According to DFT-r2SCAN, SrSiAs2 in I-42d, tetragonal has a ρ of 4.33 g cm⁻³ and a cohesive energy Ec of 3.80 eV atom⁻¹.

According to VASP (LDA), GaAs (Al knock-on, strain +2.5%) has a displacement threshold Td of 7.16 eV, a return barrier of 0.389 eV and a relaxation volume Ω_rel of the pair of -0.743 Å3.

According to r2SCANh, Ba5Nb2O9(O2) in Cm, monoclinic has a calculated band gap Eg of 4.16 eV.

At the DFT-r2SCAN level, Sr3Y5Pt8 in Pm-3m shows a calculated band gap Eg of 0.00 eV.

According to band alignment in G0W0 (on r2SCAN's bands), the (010) surface of LiInF4 in Pbcn (against: InP) has a G0W0 ionization potential of 12.11 eV, an EA (G0W0) of 3.21 eV, a conduction-band discontinuity ΔEC with respect to InP (one-shot GW) of 1.33 eV, a G₀W₀ VBO for holes coming from InP of 6.13 eV and a lower of the electron and hole barriers from InP (G0W0) of 1.33 eV.

According to DFT-r2SCAN, CoAuO2 in R-3m has a ΔEf of -0.93 eV atom⁻¹.

At the r2SCAN+rVV10 level, RbInCl2F2 in P4/mmm, tetragonal shows a me* of 0.42 m_e.

According to DFT-r2SCAN, LaBi(PO4)2 in I-4m2 has a ΔEf of -2.65 eV atom⁻¹.